Calculated properties

formula	symmetry	system	method	remark	result
tetragonal Ba3Ag2Si2Te8(101) surface	I-42d	-	r2SCAN+rVV10	-	surface energy σ 0.52 J m-2
monoclinic Ca4SbBr5	C2/m	-	phonons at Γ and the response to a field (r2SCAN+rVV10)	-	relative permittivity εr (static, AMSET input) 7.5; effective PO phonon energy ħω_PO 26 meV
tetragonal Ba2WO5(101) surface	P4mm	-	r2SCAN	perhaps lowered by a distortion	surface energy σ 0.52 J m-2
tetragonal TlBa2Sr2V3O12	I41/acd	-	HSE06	-	calculated minimum direct band gap 4.21 eV; calculated electronic band gap Eg with SOC included 4.08 eV
triclinic Ga3OCl4(100) surface	P-1	-	r2SCAN+rVV10	-	surface energy σ 0.14 J m-2
SmHfZr4GeNbO16	P2	(21-1) surface	r2SCAN	-	surface energy σ 0.81 J m-2
rhombohedral Li2Sn2Te3	R-3m	-	r2SCANh	-	magnetic moment 0.00 μB/atom
orthorhombic SiTeS(211) surface	I212121	-	r2SCAN+rVV10	perhaps lowered by a distortion	surface energy σ 0.65 J m-2